Computed values

| Crystal | Symmetry | Method | Result | experimental value |
|---|---|---|---|---|
| InGa3P4 | R3m, No. 160 | r2SCAN | mean atomic volume 21.6 Å3/atom | - |
| Sc2Se3 | R-3, No. 148 | r²SCAN+rVV10 | theoretical minimum direct band gap 1.503 eV | Sc2Se3 (Fddd): band gap = 2.13 eV |